Calculated properties

A Hf–N defect pair (Hf_Al–N_O) in theta-aluminum(III) oxide (most favourable atomic arrangement for each defect charge) was studied in DD-r²SCAN (remark: not checked against measurements), where its minimum principal component of the elastic dipole tensor, charge state -2, Fermi level at the valence band maximum (positive for expansion) equals 18.0 eV, its middle of the three eigenvalues of the elastic dipole P, charge state q = -2, Fermi level pinned at the VBM, P > 0 for expansion equals 22.1 eV and its largest principal value of the elastic dipole tensor in charge state -2 with the Fermi level at the VBM (positive for lattice expansion) equals 24.6 eV.
Within DFT-r2SCAN, a S–S defect pair (S_O–S_O) in m-hafnium(IV) oxide (most favourable atomic arrangement for each defect charge) (remark: not checked against measurements) is found to have a minimum principal component of the elastic dipole tensor, charge state +2, Fermi level at the valence band maximum (positive for expansion) of 1.4 eV, a middle of the three eigenvalues of the elastic dipole P, charge state q = +2, Fermi level pinned at the VBM, P > 0 for expansion of 13.5 eV and a largest principal value of the elastic dipole tensor in charge state +2 with the Fermi level at the VBM (positive for lattice expansion) of 32.4 eV.
Within DFT-r2SCAN, a Cd–Zn defect pair (Cd_Ga–Zn_Ga) in wurtzite gallium mononitride in P6₃mc, hexagonal (most favourable atomic arrangement for each defect charge) (remark: the pair may not be bound; not checked against measurements) is found to have a minimum principal component of the elastic dipole tensor, charge state -2, Fermi level at the valence band maximum (positive for expansion) of 11.4 eV, a middle of the three eigenvalues of the elastic dipole P, charge state q = -2, Fermi level pinned at the VBM, P > 0 for expansion of 11.6 eV and a largest principal value of the elastic dipole tensor in charge state -2 with the Fermi level at the VBM (positive for lattice expansion) of 16.6 eV.